Crystal & Symmetry & Functional & Result \\
\hline
AsIn$_2$Pd$_8$ & P4/mmm, No. 123 & r2SCAN & electrons per atom (filled shells, Pd 4d) 9.3; band centre from the Fermi level (filled shells, Pd 4d) -2.74 eV; electrons per atom (filled shells, In 5s) 1.1; band centre from the Fermi level (filled shells, In 5s) -5.99 eV; electrons per atom (filled shells, In 5p) 1.9; band centre from the Fermi level (filled shells, In 5p) -3.63 eV \\
ordered LaPdAs$_{0.5}$P$_{0.5}$ & P$\bar{6}$m2, No. 187 & r2SCAN & reflectance (450 nm) 38 %; reflectance (550 nm) 47 %; reflectance (633 nm) 50 %; reflectance (650 nm) 51 % \\
Ni$_2$Pd$_4$Zn & C2/m, No. 12 & r2SCAN & mean Bader basin volume (Ni) 11.2 Å³; mean Bader basin volume (Pd) 15.4 Å³; mean Bader basin volume (Zn) 11.0 Å³ \\
AlBa$_2$PaS$_6$ & Fm$\bar{3}$m, No. 225 & r²SCAN+rVV10 & energy above hull 24 meV/atom; cohesive energy 5.34 eV/atom; density 4.91 g/cm³; formation energy with spin-orbit coupling -2.000 eV/atom \\